Q: What does DD-PBE0 on HSE06 geometries give for the Y–vacancy complex (Y_Al–Vac_N) in AlN (charge -1, spin 1, about Cs symmetry, nucleus: Al with 3 N at 1.90 to 1.95 Å, 2.85 Å from the atom with the most spin) (remark: the ground state is unsure)?
A: The quadrupole coupling eQVzz/h of ²⁷Al is 5.21 MHz and the net spin on the atom (in its Voronoi cell) is 0.280 electrons.